Relaxed structures from a DFT study of interstitial He at the 1/2⟨110⟩ edge dislocation in Ni (Fm-3m)

They can include metastable forms and reference structures, such as a clean host or a free molecule. Learned potentials proposed many of the starting structures, and made any amorphous part.

The defect in the perfect supercell (HeNi288, net moment 184.3 μB), relaxed in RPBE with the first 36 atoms held:
289
Lattice="20.1097 0 0 10.0548 18.4719 0 0 0 8.7077" pbc="T T T"
Ni 22.623 6.157 0
Ni 17.596 12.315 0
Ni 6.284 2.052 0.726
Ni 13.825 8.21 0.726
Ni 16.339 8.21 0.726
Ni 18.853 8.21 0.726
Ni 5.027 4.105 1.451
Ni 7.541 4.105 1.451
Ni 17.596 10.262 1.451
Ni 3.771 6.157 2.177
Ni 11.312 6.157 2.177
Ni 7.541 2.052 2.903
Ni 15.082 8.21 2.903
Ni 17.596 8.21 2.903
Ni 20.11 8.21 2.903
Ni 6.284 4.105 3.628
Ni 8.798 4.105 3.628
Ni 16.339 10.262 3.628
Ni 22.623 6.157 4.354
Ni 17.596 12.315 4.354
Ni 6.284 2.052 5.08
Ni 13.825 8.21 5.08
Ni 16.339 8.21 5.08
Ni 18.853 8.21 5.08
Ni 5.027 4.105 5.805
Ni 7.541 4.105 5.805
Ni 17.596 10.262 5.805
Ni 3.771 6.157 6.531
Ni 11.312 6.157 6.531
Ni 7.541 2.052 7.257
Ni 15.082 8.21 7.257
Ni 17.596 8.21 7.257
Ni 20.11 8.21 7.257
Ni 6.284 4.105 7.982
Ni 8.798 4.105 7.982
Ni 16.339 10.262 7.982
Ni 2.535 0.01 0.005
Ni 5.035 0.002 0.003
Ni 7.54 0.001 0.003
Ni 10.045 0.003 0.004
Ni 12.545 0.011 0.006
Ni 0.041 0.051 0.01
Ni 15.037 0.054 0.012
Ni 5.027 6.154 0.002
Ni 7.541 6.152 0.003
Ni 10.055 6.155 0.002
Ni 12.568 6.16 -0.001
Ni 7.54 12.252 0.035
Ni 10.053 12.31 0.001
Ni 12.57 12.312 0
Ni 15.084 12.313 -0.001
Ni 20.108 12.313 -0.001
Ni 22.621 12.313 0
Ni 25.138 12.311 0.001
Ni 1.269 2.07 0.728
Ni 3.776 2.057 0.727
Ni 8.795 2.054 0.727
Ni 11.304 2.058 0.729
Ni 13.812 2.072 0.729
Ni 16.336 2.07 0.716
Ni 18.855 2.069 0.716
Ni 6.283 8.2 0.731
Ni 8.798 8.2 0.732
Ni 11.312 8.209 0.728
Ni 21.366 8.21 0.725
Ni 23.88 8.209 0.727
Ni 8.802 14.362 0.734
Ni 11.318 14.367 0.723
Ni 13.831 14.365 0.724
Ni 16.341 14.366 0.725
Ni 18.85 14.366 0.725
Ni 21.36 14.366 0.725
Ni 23.873 14.368 0.723
Ni 26.389 14.362 0.735
Ni 15.081 4.113 1.448
Ni 17.596 4.117 1.442
Ni 20.111 4.113 1.448
Ni 27.65 16.424 1.436
Ni 2.517 4.112 1.452
Ni 10.053 4.106 1.452
Ni 12.564 4.113 1.452
Ni 7.541 10.241 1.466
Ni 10.055 10.259 1.454
Ni 12.57 10.261 1.451
Ni 15.083 10.261 1.451
Ni 20.108 10.262 1.451
Ni 22.622 10.261 1.451
Ni 25.137 10.259 1.454
Ni 10.106 16.425 1.48
Ni 12.594 16.422 1.458
Ni 15.092 16.42 1.454
Ni 17.595 16.419 1.453
Ni 20.098 16.42 1.454
Ni 22.595 16.423 1.46
Ni 25.082 16.426 1.484
Ni 18.859 0.011 2.15
Ni 1.275 0.011 2.185
Ni 3.781 0.004 2.182
Ni 6.287 0.001 2.181
Ni 8.793 0.002 2.181
Ni 11.299 0.005 2.183
Ni 13.805 0.012 2.186
Ni 16.331 0.01 2.151
Ni 6.284 6.154 2.18
Ni 8.798 6.154 2.18
Ni 13.825 6.16 2.176
Ni 16.339 6.162 2.174
Ni 18.853 6.162 2.174
Ni 21.367 6.16 2.176
Ni 8.799 12.308 2.188
Ni 11.315 12.312 2.175
Ni 13.828 12.313 2.176
Ni 16.34 12.313 2.176
Ni 18.852 12.314 2.176
Ni 21.364 12.313 2.176
Ni 23.877 12.313 2.175
Ni 26.392 12.308 2.188
Ni 2.519 2.058 2.904
Ni 5.03 2.054 2.905
Ni 10.05 2.055 2.906
Ni 12.562 2.059 2.905
Ni 15.08 2.057 2.897
Ni 17.596 2.071 2.883
Ni 20.111 2.057 2.897
Ni 5.026 8.207 2.905
Ni 7.541 8.2 2.91
Ni 10.056 8.206 2.905
Ni 12.57 8.209 2.902
Ni 22.622 8.209 2.902
Ni 10.065 14.361 2.903
Ni 12.575 14.365 2.901
Ni 15.085 14.366 2.901
Ni 17.596 14.366 2.902
Ni 20.106 14.366 2.902
Ni 22.616 14.366 2.902
Ni 25.126 14.361 2.905
Ni 27.651 14.369 2.904
Ni 3.772 4.106 3.629
Ni 11.31 4.106 3.629
Ni 13.825 4.107 3.625
Ni 16.339 4.112 3.622
Ni 18.853 4.112 3.622
Ni 21.367 4.107 3.626
Ni 6.282 10.256 3.635
Ni 8.799 10.255 3.635
Ni 11.315 10.258 3.627
Ni 13.827 10.261 3.627
Ni 18.851 10.262 3.628
Ni 21.364 10.261 3.627
Ni 23.876 10.258 3.627
Ni 11.332 16.419 3.635
Ni 13.836 16.419 3.631
Ni 16.342 16.419 3.63
Ni 18.849 16.419 3.63
Ni 21.355 16.42 3.632
Ni 23.858 16.42 3.637
Ni 26.364 16.425 3.575
Ni 28.936 16.424 3.573
Ni 0.001 0.002 4.347
Ni 15.081 0.002 4.348
Ni 17.595 0.051 4.301
Ni 2.52 0.003 4.357
Ni 5.031 0.001 4.357
Ni 7.541 0.001 4.357
Ni 10.049 0.002 4.358
Ni 12.561 0.003 4.359
Ni 5.026 6.154 4.354
Ni 7.541 6.152 4.357
Ni 10.056 6.154 4.355
Ni 12.57 6.155 4.353
Ni 15.082 6.16 4.351
Ni 17.596 6.161 4.351
Ni 20.11 6.16 4.351
Ni 7.541 12.31 4.362
Ni 10.063 12.306 4.353
Ni 12.573 12.312 4.352
Ni 15.084 12.313 4.353
Ni 20.107 12.313 4.353
Ni 22.618 12.313 4.352
Ni 25.129 12.307 4.353
Ni 1.258 2.054 5.076
Ni 3.772 2.054 5.081
Ni 8.796 2.053 5.082
Ni 11.309 2.054 5.081
Ni 13.824 2.054 5.076
Ni 16.337 2.065 5.07
Ni 18.854 2.065 5.069
Ni 6.281 8.199 5.082
Ni 8.8 8.198 5.082
Ni 11.316 8.202 5.078
Ni 21.365 8.209 5.079
Ni 23.875 8.203 5.078
Ni 8.806 14.36 5.075
Ni 11.317 14.364 5.081
Ni 13.831 14.364 5.077
Ni 16.341 14.365 5.078
Ni 18.85 14.365 5.078
Ni 21.36 14.365 5.078
Ni 23.874 14.365 5.082
Ni 26.387 14.361 5.076
Ni 27.654 16.508 5.573
Ni 2.514 4.105 5.803
Ni 10.055 4.104 5.806
Ni 12.568 4.105 5.804
Ni 15.081 4.11 5.8
Ni 17.596 4.112 5.799
Ni 20.111 4.11 5.8
Ni 7.541 10.235 5.806
Ni 10.065 10.241 5.803
Ni 25.126 10.241 5.803
Ni 12.573 10.258 5.804
Ni 15.084 10.261 5.805
Ni 20.108 10.261 5.804
Ni 22.619 10.259 5.804
Ni 10.069 16.418 5.797
Ni 12.585 16.418 5.804
Ni 15.09 16.418 5.806
Ni 17.595 16.419 5.806
Ni 20.101 16.419 5.806
Ni 22.606 16.418 5.806
Ni 25.123 16.419 5.8
Ni 1.261 0.001 6.528
Ni 3.776 0 6.533
Ni 6.286 0 6.533
Ni 8.795 0 6.534
Ni 11.306 0.001 6.534
Ni 13.821 0.001 6.53
Ni 16.335 0.016 6.52
Ni 18.856 0.016 6.519
Ni 6.284 6.151 6.533
Ni 8.799 6.151 6.533
Ni 13.825 6.159 6.529
Ni 16.339 6.161 6.527
Ni 18.853 6.161 6.527
Ni 21.367 6.159 6.529
Ni 8.826 12.25 6.518
Ni 11.321 12.306 6.529
Ni 13.829 12.312 6.529
Ni 16.34 12.312 6.53
Ni 18.851 12.313 6.53
Ni 21.362 12.312 6.529
Ni 23.871 12.307 6.53
Ni 26.365 12.252 6.518
Ni 15.078 2.066 7.25
Ni 17.596 2.061 7.246
Ni 20.114 2.065 7.249
Ni 2.515 2.054 7.255
Ni 5.028 2.053 7.257
Ni 10.053 2.053 7.258
Ni 12.566 2.055 7.256
Ni 5.024 8.201 7.258
Ni 7.541 8.194 7.26
Ni 10.057 8.2 7.258
Ni 12.569 8.209 7.257
Ni 22.622 8.209 7.257
Ni 27.653 14.111 7.259
Ni 10.067 14.36 7.253
Ni 12.581 14.362 7.254
Ni 15.088 14.364 7.255
Ni 17.595 14.365 7.255
Ni 20.103 14.365 7.255
Ni 22.61 14.363 7.254
Ni 25.124 14.361 7.255
He 27.635 15.887 7.252
Ni 3.771 4.105 7.981
Ni 11.311 4.106 7.982
Ni 13.823 4.112 7.98
Ni 16.339 4.114 7.975
Ni 18.853 4.114 7.975
Ni 21.368 4.111 7.979
Ni 6.28 10.236 7.987
Ni 8.801 10.236 7.988
Ni 11.313 10.259 7.983
Ni 13.826 10.261 7.982
Ni 18.852 10.262 7.982
Ni 21.365 10.262 7.982
Ni 23.878 10.259 7.983
Ni 11.381 16.423 7.981
Ni 13.849 16.419 7.984
Ni 16.345 16.419 7.983
Ni 18.845 16.419 7.984
Ni 21.34 16.42 7.985
Ni 23.807 16.425 7.984
Ni 9.003 16.506 8.084
Ni 26.186 16.51 8.09
Ni 17.595 0.018 8.693
Ni 15.082 6.161 8.705
Ni 17.596 6.163 8.704
Ni 20.11 6.161 8.706

The defect in the perfect supercell (HeNi288, net moment 184.3 μB), relaxed in RPBE with the first 46 atoms held:
289
Lattice="20.1097 0 0 10.0548 18.4719 0 0 0 8.7077" pbc="T T T"
Ni 5.027 6.157 0
Ni 7.541 6.157 0
Ni 10.055 6.157 0
Ni 22.623 6.157 0
Ni 6.284 2.052 0.726
Ni 13.825 8.21 0.726
Ni 16.339 8.21 0.726
Ni 18.853 8.21 0.726
Ni 5.027 4.105 1.451
Ni 7.541 4.105 1.451
Ni 15.082 10.262 1.451
Ni 17.596 10.262 1.451
Ni 3.771 6.157 2.177
Ni 6.284 6.157 2.177
Ni 8.798 6.157 2.177
Ni 16.339 12.315 2.177
Ni 7.541 2.052 2.903
Ni 15.082 8.21 2.903
Ni 17.596 8.21 2.903
Ni 20.11 8.21 2.903
Ni 6.284 4.105 3.628
Ni 8.798 4.105 3.628
Ni 16.339 10.262 3.628
Ni 5.027 6.157 4.354
Ni 7.541 6.157 4.354
Ni 10.055 6.157 4.354
Ni 22.623 6.157 4.354
Ni 6.284 2.052 5.08
Ni 13.825 8.21 5.08
Ni 16.339 8.21 5.08
Ni 18.853 8.21 5.08
Ni 5.027 4.105 5.805
Ni 7.541 4.105 5.805
Ni 15.082 10.262 5.805
Ni 17.596 10.262 5.805
Ni 3.771 6.157 6.531
Ni 6.284 6.157 6.531
Ni 8.798 6.157 6.531
Ni 16.339 12.315 6.531
Ni 7.541 2.052 7.257
Ni 15.082 8.21 7.257
Ni 17.596 8.21 7.257
Ni 20.11 8.21 7.257
Ni 6.284 4.105 7.982
Ni 8.798 4.105 7.982
Ni 16.339 10.262 7.982
Ni 2.521 0.002 0.002
Ni 5.03 0.001 0.002
Ni 7.539 0.001 0.002
Ni 10.049 0.002 0.002
Ni 15.075 0.005 0.005
Ni 17.605 0.005 0.005
Ni 12.564 6.164 0.002
Ni 15.08 6.164 -0.001
Ni 17.599 6.164 0
Ni 20.114 6.163 0.002
Ni 7.543 12.301 0.01
Ni 10.056 12.313 0.004
Ni 22.622 12.313 0.004
Ni 25.136 12.302 0.01
Ni 1.262 2.054 0.728
Ni 3.773 2.053 0.727
Ni 8.796 2.054 0.727
Ni 11.307 2.054 0.728
Ni 13.818 2.058 0.728
Ni 16.34 2.055 0.719
Ni 18.862 2.059 0.728
Ni 6.284 8.206 0.729
Ni 8.798 8.207 0.729
Ni 11.31 8.211 0.728
Ni 21.368 8.211 0.727
Ni 23.88 8.207 0.729
Ni 8.799 14.364 0.732
Ni 11.319 14.363 0.722
Ni 13.83 14.365 0.722
Ni 16.339 14.366 0.722
Ni 18.848 14.365 0.722
Ni 21.359 14.363 0.721
Ni 23.879 14.365 0.732
Ni 26.394 14.316 0.778
Ni 15.081 4.109 1.446
Ni 17.598 4.109 1.447
Ni 10.078 16.418 1.443
Ni 12.581 16.418 1.448
Ni 15.086 16.419 1.45
Ni 17.593 16.419 1.45
Ni 20.099 16.418 1.448
Ni 22.602 16.418 1.443
Ni 2.516 4.106 1.453
Ni 10.053 4.105 1.452
Ni 12.565 4.107 1.453
Ni 20.114 4.107 1.453
Ni 7.541 10.255 1.458
Ni 10.056 10.259 1.454
Ni 12.57 10.259 1.451
Ni 20.108 10.26 1.45
Ni 22.623 10.26 1.454
Ni 25.137 10.255 1.458
Ni 25.107 16.413 1.507
Ni 27.681 16.413 1.507
Ni 1.264 0.001 2.178
Ni 3.774 0.001 2.178
Ni 6.285 0 2.178
Ni 8.795 0 2.178
Ni 11.306 0.001 2.178
Ni 13.815 0.005 2.176
Ni 18.864 0.005 2.176
Ni 11.31 6.157 2.178
Ni 13.825 6.158 2.176
Ni 16.339 6.163 2.172
Ni 18.854 6.159 2.176
Ni 21.368 6.158 2.178
Ni 8.8 12.309 2.183
Ni 11.318 12.307 2.175
Ni 13.829 12.311 2.174
Ni 18.849 12.311 2.174
Ni 21.36 12.308 2.175
Ni 23.878 12.309 2.183
Ni 26.394 12.296 2.197
Ni 26.394 18.468 2.177
Ni 2.516 2.053 2.904
Ni 5.029 2.053 2.904
Ni 10.053 2.053 2.904
Ni 12.566 2.053 2.905
Ni 15.082 2.057 2.894
Ni 17.598 2.057 2.893
Ni 20.113 2.053 2.905
Ni 5.027 8.205 2.906
Ni 7.541 8.205 2.906
Ni 10.055 8.207 2.904
Ni 12.57 8.206 2.902
Ni 22.623 8.207 2.904
Ni 10.075 14.354 2.894
Ni 12.581 14.361 2.897
Ni 15.086 14.365 2.899
Ni 17.593 14.365 2.899
Ni 20.098 14.361 2.896
Ni 22.604 14.355 2.894
Ni 25.13 14.356 2.93
Ni 27.659 14.356 2.93
Ni 3.771 4.105 3.629
Ni 11.31 4.105 3.629
Ni 13.825 4.106 3.626
Ni 16.339 4.122 3.616
Ni 18.854 4.106 3.626
Ni 21.368 4.105 3.629
Ni 6.284 10.249 3.638
Ni 8.8 10.254 3.632
Ni 11.317 10.253 3.627
Ni 13.827 10.259 3.627
Ni 18.851 10.26 3.627
Ni 21.362 10.254 3.628
Ni 23.879 10.254 3.632
Ni 11.34 16.415 3.62
Ni 13.837 16.418 3.626
Ni 16.339 16.419 3.626
Ni 18.842 16.418 3.625
Ni 21.339 16.415 3.62
Ni 23.826 16.412 3.596
Ni 26.394 16.414 3.644
Ni 28.963 16.411 3.596
Ni 15.078 0.003 4.347
Ni 17.601 0.003 4.347
Ni 2.52 0.001 4.355
Ni 5.03 0 4.355
Ni 7.539 0.001 4.355
Ni 10.049 0.001 4.355
Ni 12.562 -0.001 4.357
Ni 12.568 6.156 4.353
Ni 15.082 6.164 4.35
Ni 17.597 6.164 4.35
Ni 20.11 6.157 4.353
Ni 7.544 12.297 4.364
Ni 10.068 12.294 4.351
Ni 12.575 12.307 4.351
Ni 15.084 12.312 4.352
Ni 17.594 12.312 4.352
Ni 20.103 12.308 4.351
Ni 22.61 12.295 4.351
Ni 25.134 12.297 4.364
Ni 10.062 18.47 4.357
Ni 16.34 2.111 5.047
Ni 1.259 2.053 5.08
Ni 3.772 2.053 5.08
Ni 8.796 2.053 5.08
Ni 11.31 2.053 5.08
Ni 13.826 2.054 5.079
Ni 18.853 2.054 5.08
Ni 6.284 8.204 5.084
Ni 8.798 8.205 5.082
Ni 11.312 8.207 5.081
Ni 21.366 8.207 5.081
Ni 23.88 8.206 5.082
Ni 8.843 14.312 5.068
Ni 23.836 14.313 5.068
Ni 26.394 14.348 5.094
Ni 11.335 14.355 5.074
Ni 13.835 14.363 5.076
Ni 16.339 14.365 5.076
Ni 18.844 14.364 5.076
Ni 21.343 14.355 5.074
Ni 24.925 16.334 5.7
Ni 27.864 16.332 5.699
Ni 2.515 4.105 5.806
Ni 10.054 4.105 5.805
Ni 12.567 4.106 5.805
Ni 15.079 4.128 5.801
Ni 17.6 4.127 5.801
Ni 20.112 4.106 5.805
Ni 7.542 10.253 5.812
Ni 10.057 10.255 5.808
Ni 12.569 10.26 5.806
Ni 20.109 10.26 5.806
Ni 22.621 10.255 5.808
Ni 25.137 10.253 5.812
Ni 10.13 16.413 5.804
Ni 12.595 16.418 5.803
Ni 15.09 16.419 5.804
Ni 17.589 16.419 5.804
Ni 20.083 16.418 5.803
Ni 22.549 16.413 5.805
Ni 1.271 0.004 6.534
Ni 3.778 0.002 6.532
Ni 6.285 0.001 6.532
Ni 8.792 0.002 6.532
Ni 11.299 0.004 6.533
Ni 13.813 0.005 6.534
Ni 18.866 0.005 6.534
Ni 16.34 0.249 6.531
Ni 11.311 6.157 6.531
Ni 13.822 6.164 6.53
Ni 16.339 6.168 6.529
Ni 18.856 6.164 6.53
Ni 21.367 6.157 6.531
Ni 8.802 12.3 6.538
Ni 11.314 12.311 6.532
Ni 13.827 12.313 6.53
Ni 18.851 12.313 6.529
Ni 21.364 12.311 6.532
Ni 23.876 12.301 6.538
Ni 26.394 12.305 6.541
He 26.395 16.924 6.528
Ni 2.519 2.054 7.258
Ni 5.029 2.054 7.258
Ni 10.051 2.054 7.258
Ni 12.56 2.059 7.258
Ni 15.055 2.112 7.27
Ni 17.624 2.111 7.27
Ni 20.12 2.058 7.258
Ni 5.027 8.206 7.26
Ni 7.542 8.206 7.26
Ni 10.055 8.207 7.259
Ni 12.567 8.212 7.258
Ni 22.623 8.207 7.259
Ni 10.06 14.365 7.258
Ni 12.574 14.365 7.254
Ni 15.085 14.366 7.254
Ni 17.594 14.366 7.254
Ni 20.104 14.365 7.254
Ni 22.619 14.365 7.258
Ni 25.133 14.351 7.268
Ni 27.655 14.35 7.268
Ni 3.772 4.106 7.983
Ni 11.308 4.107 7.984
Ni 13.815 4.123 7.985
Ni 16.34 4.128 7.983
Ni 18.864 4.123 7.986
Ni 21.371 4.107 7.984
Ni 6.284 10.254 7.989
Ni 8.799 10.256 7.988
Ni 11.312 10.261 7.984
Ni 13.826 10.261 7.982
Ni 18.852 10.261 7.981
Ni 21.366 10.261 7.984
Ni 23.879 10.257 7.987
Ni 11.33 16.419 7.982
Ni 13.834 16.419 7.981
Ni 16.339 16.42 7.981
Ni 18.845 16.42 7.981
Ni 21.349 16.42 7.982
Ni 23.865 16.419 7.99
Ni 28.923 16.419 7.989
Ni 26.394 16.335 8.219
Ni 0.007 0.001 8.706
Ni 12.563 0.002 8.706
Ni 12.571 12.312 8.706
Ni 15.083 12.313 8.706
Ni 17.595 12.313 8.706
Ni 20.107 12.312 8.706
